Computed values

Ta3Cr5 (No. 123) | mBEEF | formation energy 0.16 eV/atom
Sn3Ge4C3 (No. 8) | GGA-PBEsol | formation energy 0.52 eV/atom
La2Pt2Hg (Immm) | SevenNet-0 (machine-learned potential) (remark: doubtful: it relaxed to a cell whose proportions differ from the given one's by over 8%) | formation energy -0.97 eV/atom
Ti4Ru3Al (No. 47) | r²SCAN | formation energy -0.71 eV/atom